## Ge channel with a Ho$_2$O$_3$ dielectric
r²SCAN with hybrid band edges results
remark: a learned potential made the glass; this method failed its lab check; 4f levels left out
conduction band offset E$_c$(insulator) − E$_c$(semiconductor): 2.266 eV
valence band offset E$_v$(semiconductor) − E$_v$(insulator): 2.36 eV

## palladium contact on GaN, Pd(001)/GaN(0001), with silicon on the gallium site at the interface, 1.42×10¹⁴ per cm²
r²SCAN results
remark: the cell has a built-in field; a lone dopant may differ; an idealized interface; this method failed its lab check on Si and Ge
electron barrier height: 0.74 eV
Schottky barrier height for holes: 1.61 eV

## TiZn$_3$/SiGe(110) Schottky junction
r²SCAN with HSE06 band edges results
remark: this method failed its lab check
electron Schottky barrier: 0.56 eV
hole Schottky barrier: 0.47 eV

## Sn(100) on a wolframite-type InTaO$_4$($\bar{1}$11) substrate
r²SCAN+rVV10 with HSE06 band edges results
electron Schottky barrier: 1.75 eV

## Ta$_2$Si/6H-SiC(000$\bar{1}$) Schottky junction
r²SCAN with HSE06 band edges results
remark: this method failed its lab check
electron Schottky barrier: 1.07 eV
hole Schottky barrier: 1.84 eV

## Ta(110) on C(110) (diamond structure)
r²SCAN+rVV10 with HSE06 band edges results
electron Schottky barrier: 4.19 eV

## Dy on AlN(0001)
r²SCAN with HSE06 band edges results
remark: this method failed its lab check; 4f levels left out
electron Schottky barrier: 1.43 eV
hole Schottky barrier: 4.18 eV

## Ti3AlC2 on ZnO(000-1)
r²SCAN with HSE06 band edges results
remark: this method failed its lab check
electron Schottky barrier: 0.06 eV
hole Schottky barrier: 2.44 eV

## Sn$_4$As$_3$/4H-SiC(0001) Schottky junction
r²SCAN with HSE06 band edges results
remark: this method failed its lab check
electron Schottky barrier: 1.35 eV
hole Schottky barrier: 1.78 eV

## Ta2B on Ga2AsP(110)
r²SCAN with HSE06 band edges results
remark: this method failed its lab check
electron Schottky barrier: 0.94 eV
hole Schottky barrier: 0.87 eV

## AuAl$_2$/6H-SiC(0001) Schottky junction
r²SCAN with HSE06 band edges results
remark: this method failed its lab check
electron Schottky barrier: 1.61 eV
hole Schottky barrier: 1.30 eV

## Ti3SiC2 on Si(111)
r²SCAN with HSE06 band edges results
remark: this method failed its lab check
electron Schottky barrier: 0.49 eV
hole Schottky barrier: 0.63 eV

## Ni(111) on an ilmenite-type ZnTiO$_3$(10$\bar{1}$4) substrate
r²SCAN+rVV10 with HSE06 band edges results
electron Schottky barrier: 1.56 eV

## WC-type ZrTe(10$\bar{1}$0)/orthorhombic Sr$_2$Ta$_2$O$_7$(010) interface
r²SCAN+rVV10 with HSE06 band edges results
remark: this method failed a lab check: a barrier's change between two metals on one substrate
electron Schottky barrier: 1.43 eV
hole Schottky barrier: 2.93 eV

## hexagonal Pd$_2$Si(10$\bar{1}$0)/orthorhombic CrSBr(001) interface
r²SCAN+rVV10 with HSE06 band edges results
remark: this method failed a lab check: a barrier's change between two metals on one substrate
electron Schottky barrier: 0.33 eV
hole Schottky barrier: 1.40 eV

## amorphous Ta0.9Sm0.1O2.4 on GaN
r²SCAN with hybrid band edges results
remark: a learned potential made the glass; this method failed a lab check: barrier for electrons; 4f levels left out
conduction band offset E$_c$(insulator) − E$_c$(semiconductor): 1.222 eV